hybrid DFT (HSE06) predicts that TaWN (100) [P4/nmm] (6.1 Å thin film) has a density of states within about 0.2 eV of the Fermi level of 0.516 states/eV per atom.

DFT (r2SCAN) gives a neutral lanthanum-on-rhodium antisite defect in La2Rh3Zn [R-3m] (24-site supercell, all Δμ = 0 relative to the elemental phases) a defect formation energy of 3.08 eV.